Relaxed structures from a DFT study of Al on Cd's site at the Te core of the 30° Shockley partial in CdTe (F-43m)

They can include metastable forms and reference structures, such as a clean host or a free molecule. Learned potentials proposed many of the starting structures, and made any amorphous part.

The defect in the dipole's cell (AlCd287Te288, charge +1), relaxed in r2SCAN:
576
Lattice="24.8616 -22.7179 1.0841 23.4425 22.7179 -1.3517 0 0 18.5481" pbc="T T T"
Cd 33.179 11.866 -0.661
Te 30.517 10.888 -0.551
Cd 17.074 11.743 -0.553
Te 17.115 14.609 -0.551
Te 27.884 7.087 -0.456
Cd 30.539 8.06 -0.529
Te 22.475 10.843 -0.488
Cd 25.151 11.8 -0.488
Te 25.175 14.644 -0.463
Cd 19.807 15.547 -0.473
Cd 27.852 15.614 -0.5
Cd 27.954 4.254 -0.36
Cd 22.483 7.996 -0.449
Te 19.876 18.401 -0.391
Te 27.904 18.458 -0.419
Cd 22.569 19.368 -0.37
Te 30.876 -0.511 -0.133
Cd 17.384 0.367 -0.096
Cd 25.514 0.466 -0.139
Cd 33.485 0.516 -0.128
Te 20.358 -4.253 0.127
Cd 31.102 -3.351 0.106
Cd 23.018 -3.313 0.058
Te 36.619 -4.214 0.204
Cd 36.598 -7.1 0.323
Cd 15.055 -3.246 0.336
Te 17.768 -8.037 0.35
Cd 12.413 -7.068 0.61
Cd 39.327 -3.386 0.608
Te 9.739 -8.033 0.744
Te 12.397 -4.262 0.702
Cd 7.146 -3.309 0.825
Te 39.593 -0.507 0.915
Te 47.593 -0.504 0.857
Te 7.315 -0.416 0.86
Cd 44.943 0.467 0.916
Cd 4.606 0.518 1.04
Te 4.86 3.332 1.312
Cd 7.577 4.207 1.328
Cd 39.951 4.379 1.322
Te 7.662 7.057 1.412
Te 39.926 7.181 1.408
Cd 37.233 0.76 1.572
Te 13.123 3.155 1.641
Te 37.249 3.515 1.639
Cd 10.372 7.966 1.554
Cd 34.536 8.132 1.628
Te 34.532 10.943 1.649
Cd 13.066 11.777 1.639
Te 15.756 7.032 1.734
Cd 15.782 4.172 1.789
Te 31.898 7.117 1.786
Cd 18.439 7.973 1.819
Te 18.438 10.83 1.772
Te 26.501 10.864 1.829
Cd 21.121 11.772 1.827
Cd 29.17 11.83 1.773
Te 21.153 14.623 1.845
Te 29.178 14.664 1.809
Te 21.259 3.296 1.936
Cd 31.933 4.296 1.869
Te 23.855 7.075 1.875
Cd 26.523 8.026 1.86
Cd 23.835 15.578 1.859
Te 23.898 18.423 1.94
Cd 26.578 19.399 1.912
Cd 13.643 0.291 2.044
Te 29.309 3.292 1.966
Cd 23.927 4.234 1.968
Te 18.832 -0.486 2.22
Te 26.872 -0.493 2.188
Te 34.87 -0.503 2.202
Cd 21.479 0.465 2.161
Cd 29.52 0.466 2.17
Cd 24.393 -18.443 2.441
Te 24.382 -4.256 2.382
Te 32.496 -4.271 2.44
Cd 19.006 -3.308 2.448
Cd 27.052 -3.327 2.371
Te 21.713 -19.423 2.512
Te 24.467 -15.609 2.526
Cd 27.149 -14.652 2.499
Te 27.175 -11.813 2.521
Cd 29.865 -10.892 2.536
Te 21.784 -8.029 2.543
Te 29.853 -8.043 2.492
Cd 24.455 -7.09 2.483
Cd 32.54 -7.133 2.549
Cd 35.185 -3.373 2.486
Cd 19.172 -14.617 2.622
Te 35.243 -11.887 2.617
Cd 21.822 -10.856 2.567
Te 16.365 -4.283 2.624
Te 19.145 -11.8 2.668
Te 37.943 -8.065 2.654
Cd 16.42 -7.096 2.673
Cd 13.77 -10.845 2.848
Cd 40.64 -7.162 2.849
Te 13.748 -8.032 2.912
Te 40.697 -4.293 2.924
Cd 43.411 -3.371 3.014
Cd 8.401 -7.066 3.061
Te 8.427 -4.237 3.149
Cd 11.12 -3.29 3.061
Te 43.596 -0.521 3.224
Cd 40.984 0.513 3.241
Te 11.207 -0.487 3.346
Cd 8.63 0.556 3.273
Te 3.317 -0.474 3.369
Cd 0.652 0.473 3.436
Te 41.183 3.318 3.625
Te 8.961 3.356 3.647
Cd 38.587 8.123 3.739
Cd 11.738 4.193 3.88
Te 11.704 7.05 3.898
Te 35.9 7.218 3.938
Cd 35.853 4.422 3.972
Te 14.407 10.83 3.974
Cd 33.174 11.88 3.972
Te 17.211 3.281 4.147
Cd 14.404 7.959 4.052
Cd 30.539 8.061 4.107
Te 22.476 10.849 4.149
Te 30.517 10.889 4.086
Cd 17.092 11.764 4.088
Cd 25.152 11.801 4.149
Te 17.124 14.626 4.087
Cd 27.845 15.61 4.135
Te 33.285 3.321 4.196
Cd 19.883 4.224 4.245
Te 19.813 7.069 4.151
Te 27.884 7.087 4.18
Cd 22.491 8.005 4.19
Te 25.169 14.642 4.174
Cd 19.816 15.556 4.166
Te 19.882 18.409 4.247
Te 27.893 18.447 4.218
Te 25.301 3.295 4.297
Cd 27.953 4.254 4.276
Cd 22.576 19.373 4.267
Te 14.915 -0.507 4.535
Te 22.855 -0.48 4.489
Te 30.875 -0.509 4.505
Cd 25.509 0.465 4.491
Cd 33.485 0.516 4.51
Cd 17.542 0.474 4.57
Te 25.714 -19.41 4.748
Cd 28.4 -18.439 4.738
Te 28.423 -4.266 4.701
Cd 23.022 -3.309 4.694
Cd 31.1 -3.349 4.742
Cd 20.426 -18.435 4.839
Te 28.493 -15.601 4.805
Cd 31.2 -14.697 4.825
Te 31.219 -11.843 4.849
Cd 25.831 -10.87 4.839
Te 25.807 -8.033 4.804
Cd 28.487 -7.11 4.803
Te 20.365 -4.259 4.764
Te 36.621 -4.216 4.839
Te 20.468 -15.608 4.932
Cd 23.148 -14.647 4.851
Te 23.152 -11.815 4.883
Cd 33.915 -10.928 4.937
Te 33.916 -8.058 4.874
Cd 20.431 -7.084 4.863
Cd 15.03 -3.294 4.948
Cd 17.802 -10.857 4.995
Te 17.767 -8.04 4.987
Cd 36.598 -7.102 4.957
Te 15.119 -11.783 5.154
Cd 39.33 -3.388 5.245
Cd 12.418 -7.094 5.256
Te 9.73 -8.018 5.371
Te 12.396 -4.287 5.364
Cd 7.126 -3.283 5.491
Te 47.61 -0.499 5.482
Cd 44.957 0.465 5.546
Te 39.597 -0.508 5.554
Te 7.259 -0.445 5.566
Cd 4.618 0.509 5.719
Cd 12.503 0.305 5.858
Te 4.885 3.337 5.955
Cd 7.608 4.256 5.987
Cd 39.952 4.38 5.959
Te 39.927 7.183 6.045
Te 7.664 7.103 6.077
Cd 37.237 0.759 6.211
Te 13.04 3.168 6.192
Cd 10.384 7.964 6.24
Te 37.252 3.514 6.276
Cd 34.532 8.14 6.264
Te 34.526 10.952 6.282
Cd 13.066 11.794 6.28
Cd 15.754 4.079 6.444
Te 15.74 6.973 6.376
Te 31.897 7.119 6.424
Te 18.433 10.814 6.411
Cd 29.169 11.829 6.41
Te 29.175 14.66 6.445
Cd 31.932 4.297 6.506
Te 23.861 7.079 6.512
Cd 18.411 7.951 6.461
Cd 26.529 8.028 6.498
Te 26.502 10.864 6.465
Cd 21.115 11.764 6.466
Te 21.15 14.616 6.484
Cd 23.832 15.576 6.497
Cd 26.578 19.398 6.547
Te 21.272 3.299 6.578
Te 29.307 3.293 6.603
Cd 23.936 4.24 6.608
Te 23.895 18.421 6.58
Te 26.866 -0.492 6.823
Te 34.872 -0.502 6.839
Cd 21.522 0.47 6.807
Cd 29.515 0.466 6.807
Te 18.883 -0.48 6.884
Te 24.381 -4.254 7.02
Cd 27.051 -3.326 7.01
Te 21.716 -19.424 7.146
Cd 24.397 -18.445 7.072
Cd 27.158 -14.654 7.127
Te 29.855 -8.045 7.124
Cd 24.454 -7.088 7.12
Te 32.496 -4.268 7.073
Cd 35.186 -3.373 7.121
Cd 18.994 -3.309 7.071
Te 24.474 -15.61 7.158
Te 27.178 -11.815 7.153
Cd 21.822 -10.853 7.206
Cd 29.868 -10.894 7.162
Te 21.782 -8.026 7.182
Cd 32.54 -7.13 7.178
Cd 19.174 -14.616 7.261
Te 35.249 -11.881 7.27
Te 19.146 -11.798 7.307
Te 37.946 -8.051 7.293
Cd 16.421 -7.082 7.306
Te 16.357 -4.276 7.264
Cd 13.77 -10.849 7.487
Cd 40.644 -7.155 7.487
Te 13.754 -8.038 7.559
Te 40.701 -4.287 7.562
Cd 8.401 -7.075 7.704
Cd 43.416 -3.365 7.652
Cd 11.083 -3.22 7.678
Te 8.42 -4.253 7.796
Te 43.61 -0.516 7.86
Cd 8.642 0.423 7.914
Cd 40.995 0.513 7.876
Te 3.287 -0.475 8.027
Cd 0.632 0.48 8.082
Te 11.228 -0.49 8.177
Te 8.931 3.278 8.296
Te 41.185 3.318 8.26
Cd 38.587 8.123 8.377
Cd 11.704 4.038 8.527
Te 11.712 6.949 8.549
Cd 35.853 4.421 8.606
Te 35.9 7.217 8.57
Te 14.402 10.819 8.605
Cd 33.173 11.882 8.612
Cd 14.383 7.946 8.671
Cd 30.54 8.063 8.746
Te 30.517 10.89 8.725
Cd 17.087 11.759 8.721
Te 17.123 14.622 8.724
Te 17.201 3.231 8.791
Te 33.284 3.32 8.832
Te 19.813 7.058 8.784
Te 27.885 7.088 8.819
Cd 22.489 8 8.825
Te 22.477 10.846 8.786
Cd 25.152 11.8 8.785
Te 25.171 14.642 8.811
Cd 19.815 15.556 8.802
Cd 27.846 15.611 8.768
Te 25.304 3.296 8.938
Cd 19.856 4.207 8.873
Cd 27.955 4.256 8.915
Te 19.883 18.409 8.885
Te 27.897 18.449 8.856
Cd 22.578 19.375 8.905
Te 14.855 -0.552 8.979
Te 22.866 -0.479 9.144
Te 30.875 -0.512 9.14
Cd 25.518 0.467 9.135
Cd 33.484 0.515 9.145
Cd 17.445 0.375 9.207
Te 28.425 -4.271 9.336
Cd 23.016 -3.311 9.332
Te 25.712 -19.405 9.384
Cd 28.401 -18.435 9.353
Te 28.487 -15.596 9.444
Te 25.81 -8.035 9.439
Cd 28.492 -7.116 9.44
Te 20.356 -4.251 9.399
Cd 31.102 -3.352 9.379
Cd 20.429 -18.436 9.473
Cd 23.155 -14.65 9.484
Cd 31.181 -14.662 9.471
Te 23.157 -11.817 9.517
Te 31.214 -11.814 9.492
Cd 25.836 -10.872 9.474
Te 33.915 -8.037 9.511
Cd 20.429 -7.076 9.502
Te 36.621 -4.209 9.477
Te 20.474 -15.609 9.567
Cd 17.801 -10.852 9.631
Cd 33.91 -10.9 9.569
Te 17.765 -8.034 9.623
Cd 36.6 -7.094 9.596
Cd 15.048 -3.245 9.622
Te 15.12 -11.783 9.795
Cd 12.415 -7.079 9.894
Cd 39.33 -3.383 9.881
Te 9.73 -8.017 10.017
Te 12.4 -4.28 9.975
Cd 7.13 -3.274 10.13
Te 47.615 -0.498 10.138
Te 39.595 -0.504 10.185
Cd 44.962 0.466 10.192
Te 7.245 -0.439 10.287
Cd 4.605 0.512 10.357
Te 4.868 3.341 10.587
Cd 7.583 4.267 10.578
Cd 39.952 4.378 10.595
Te 7.656 7.111 10.707
Te 39.928 7.18 10.681
Cd 37.234 0.761 10.843
Cd 10.373 7.987 10.82
Te 13.119 3.172 10.894
Te 37.251 3.516 10.911
Cd 34.536 8.132 10.899
Te 34.532 10.943 10.914
Cd 13.071 11.789 10.913
Te 15.763 7.037 11.006
Te 18.443 10.835 11.047
Cd 29.172 11.835 11.048
Cd 15.777 4.173 11.053
Cd 31.934 4.296 11.143
Te 31.899 7.117 11.061
Cd 18.444 7.978 11.094
Cd 26.525 8.03 11.136
Te 26.504 10.868 11.103
Cd 21.125 11.776 11.102
Te 21.157 14.627 11.121
Te 29.18 14.67 11.081
Cd 23.839 15.582 11.134
Te 21.264 3.3 11.21
Te 29.309 3.292 11.24
Cd 23.93 4.239 11.243
Te 23.857 7.079 11.151
Te 23.903 18.427 11.219
Cd 26.584 19.403 11.18
Cd 13.626 0.309 11.297
Cd 21.506 0.472 11.448
Cd 29.521 0.466 11.444
Te 18.865 -0.488 11.525
Te 26.873 -0.493 11.464
Te 34.871 -0.502 11.476
Cd 27.053 -3.328 11.644
Cd 24.396 -18.444 11.707
Te 24.383 -4.256 11.654
Te 32.496 -4.27 11.714
Cd 19.012 -3.311 11.726
Te 21.715 -19.423 11.784
Te 24.474 -15.609 11.798
Cd 27.158 -14.652 11.767
Te 27.179 -11.813 11.794
Cd 21.823 -10.856 11.838
Cd 29.869 -10.894 11.816
Te 21.784 -8.029 11.814
Te 29.855 -8.044 11.768
Cd 24.456 -7.09 11.755
Cd 32.54 -7.132 11.824
Cd 35.185 -3.372 11.76
Cd 19.174 -14.617 11.893
Te 35.247 -11.867 11.893
Te 19.146 -11.8 11.94
Te 37.946 -8.055 11.929
Te 16.371 -4.285 11.906
Cd 16.422 -7.097 11.951
Cd 13.772 -10.846 12.127
Cd 40.643 -7.156 12.124
Te 13.751 -8.033 12.198
Te 40.698 -4.288 12.199
Cd 8.402 -7.056 12.343
Cd 43.412 -3.368 12.288
Cd 11.131 -3.292 12.32
Te 8.432 -4.225 12.446
Te 43.598 -0.518 12.494
Cd 40.985 0.514 12.512
Te 11.198 -0.482 12.629
Cd 8.617 0.566 12.562
Te 3.32 -0.47 12.698
Cd 0.654 0.475 12.735
Te 41.183 3.318 12.898
Te 8.951 3.365 12.912
Cd 38.588 8.12 13.013
Cd 11.726 4.197 13.126
Cd 35.854 4.421 13.244
Te 11.703 7.052 13.165
Te 35.901 7.217 13.209
Te 14.406 10.83 13.247
Cd 33.181 11.869 13.241
Cd 14.403 7.959 13.317
Te 17.209 3.28 13.414
Te 19.813 7.07 13.428
Cd 30.54 8.062 13.381
Te 22.48 10.853 13.424
Te 30.519 10.89 13.36
Cd 17.092 11.764 13.361
Cd 25.156 11.809 13.422
Te 17.123 14.625 13.362
Te 25.181 14.652 13.448
Cd 19.815 15.555 13.44
Cd 27.858 15.627 13.403
Te 33.285 3.321 13.47
Cd 19.881 4.223 13.516
Te 27.885 7.088 13.455
Cd 22.491 8.008 13.465
Te 19.879 18.408 13.522
Te 27.918 18.472 13.492
Cd 22.572 19.371 13.541
Te 25.302 3.296 13.573
Cd 27.954 4.255 13.55
Te 14.898 -0.503 13.813
Te 22.865 -0.481 13.778
Te 30.876 -0.509 13.779
Cd 17.53 0.472 13.846
Cd 25.517 0.467 13.77
Cd 33.486 0.516 13.783
Te 25.705 -19.407 14.022
Cd 28.386 -18.429 13.978
Te 20.372 -4.263 14.041
Te 28.424 -4.266 13.975
Cd 23.028 -3.311 13.969
Cd 31.101 -3.349 14.016
Cd 20.427 -18.435 14.111
Te 28.49 -15.594 14.086
Cd 31.198 -14.692 14.128
Cd 23.149 -14.648 14.119
Te 31.218 -11.839 14.138
Cd 25.832 -10.871 14.111
Te 25.808 -8.033 14.077
Cd 20.437 -7.088 14.137
Cd 28.488 -7.11 14.077
Te 36.619 -4.216 14.114
Te 20.469 -15.608 14.204
Te 23.153 -11.815 14.155
Cd 33.915 -10.927 14.216
Te 33.916 -8.058 14.151
Cd 36.597 -7.102 14.233
Cd 15.042 -3.287 14.224
Cd 17.804 -10.861 14.268
Te 17.772 -8.044 14.262
Te 15.122 -11.786 14.431
Cd 12.423 -7.077 14.537
Cd 39.328 -3.387 14.518
Te 9.742 -8.03 14.637
Te 12.397 -4.263 14.648
Cd 7.159 -3.274 14.793
Te 39.594 -0.507 14.824
Te 47.593 -0.501 14.765
Cd 44.943 0.467 14.823
Te 7.341 -0.375 15.034
Cd 4.622 0.52 15.035
Cd 12.477 0.347 15.103
Te 4.85 3.344 15.223
Cd 7.567 4.218 15.221
Cd 39.952 4.379 15.233
Te 39.927 7.18 15.318
Te 7.665 7.059 15.372
Cd 37.234 0.76 15.482
Te 13.031 3.174 15.454
Te 37.251 3.515 15.549
Cd 10.383 7.944 15.51
Cd 34.535 8.134 15.537
Te 15.73 6.967 15.647
Te 34.53 10.946 15.555
Cd 13.061 11.782 15.555
Cd 15.764 4.077 15.714
Te 31.898 7.118 15.697
Cd 18.405 7.946 15.736
Te 18.429 10.809 15.685
Te 26.499 10.863 15.74
Cd 21.111 11.76 15.741
Cd 29.166 11.823 15.684
Te 29.168 14.657 15.718
Cd 31.933 4.296 15.78
Te 23.858 7.076 15.787
Cd 26.526 8.026 15.772
Te 21.148 14.613 15.758
Cd 23.831 15.569 15.77
Cd 26.572 19.378 15.818
Te 21.268 3.296 15.851
Te 29.308 3.293 15.877
Cd 23.933 4.237 15.881
Te 23.891 18.415 15.853
Te 26.87 -0.492 16.101
Te 34.872 -0.503 16.113
Cd 21.511 0.468 16.085
Cd 29.518 0.467 16.083
Te 18.869 -0.485 16.161
Cd 24.391 -18.442 16.346
Te 24.384 -4.256 16.295
Te 32.496 -4.269 16.349
Cd 19.003 -3.313 16.344
Cd 27.053 -3.326 16.284
Te 21.711 -19.423 16.422
Te 24.466 -15.609 16.434
Cd 27.147 -14.651 16.401
Te 27.174 -11.812 16.43
Cd 29.863 -10.89 16.444
Te 29.853 -8.042 16.402
Cd 24.456 -7.09 16.394
Cd 35.185 -3.373 16.396
Cd 19.174 -14.618 16.533
Te 35.245 -11.901 16.547
Cd 21.823 -10.856 16.479
Te 21.785 -8.029 16.457
Cd 32.539 -7.13 16.454
Te 16.364 -4.28 16.537
Te 19.147 -11.801 16.581
Te 37.942 -8.062 16.568
Cd 16.428 -7.088 16.58
Cd 13.771 -10.848 16.761
Te 13.758 -8.035 16.833
Cd 40.639 -7.16 16.762
Te 40.696 -4.292 16.836
Cd 43.409 -3.369 16.926
Cd 8.405 -7.136 16.973
Cd 11.068 -3.248 16.966
Te 8.432 -4.303 17.067
Te 43.597 -0.519 17.134
Al 8.637 0.432 17.243
Cd 40.984 0.512 17.15
Te 3.264 -0.49 17.302
Te 11.065 -0.448 17.419
Cd 0.61 0.483 17.359
Te 8.898 3.109 17.534
Te 41.183 3.317 17.536
Cd 38.588 8.122 17.65
Cd 11.735 3.98 17.821
Te 11.684 6.891 17.824
Te 35.9 7.217 17.846
Cd 35.853 4.422 17.881
Cd 14.36 7.912 17.946
Te 14.389 10.791 17.879
Te 17.19 3.225 18.065
Te 33.285 3.321 18.106
Cd 19.851 4.198 18.147
Te 19.806 7.05 18.057
Te 14.777 -0.559 18.221
Te 25.302 3.295 18.211
Te 22.862 -0.482 18.417
Cd 28.385 -18.426 18.633
Te 28.425 -4.268 18.612
Te 25.703 -19.404 18.66
Te 28.477 -15.593 18.72
Cd 31.175 -14.673 18.749
Te 25.809 -8.034 18.715
Cd 28.489 -7.112 18.715
Cd 20.426 -18.436 18.75
Te 20.469 -15.609 18.843
Cd 23.149 -14.649 18.76
Te 23.154 -11.817 18.794
Te 31.212 -11.827 18.767
Cd 25.832 -10.871 18.75
Cd 33.908 -10.91 18.844
Te 33.913 -8.046 18.785
Cd 20.432 -7.078 18.776
Cd 17.802 -10.855 18.905
Te 15.121 -11.784 19.066
